DFT results

| compound | system | method | remark | Em at -2% biaxial (001) in-plane strain [eV] | Em at +2% biaxial (001) in-plane strain [eV] |
|---|---|---|---|---|---|
| baddeleyite (zirconia) | diffusion of interstitial tin, path: the lowest for long-range travel along one line, charge +4 | r²SCAN | it may have changed its form; not checked against measurements | 2.417 | 2.197 |